DFT results

titanium disilicide (TiSi$_{2}$) (Fddd), freestanding 1.7 nm thick membrane with (001) surface orientation, made, a < b < c, 8 atomic layers thick, T = 300 K, transport along [100]; r²SCAN (remark: not checked against measurements); ballistic electrical conductance per unit transverse length: 11.5 G₀/nm; Sharvin conductance per unit cross section G$_{Sh}$/A: 0.521 ×10¹⁵ S/m²; Sharvin conductance per unit area relative to the bulk value: 0.778; bulk-normalized conductivity (CRTA, same τ as bulk): 0.550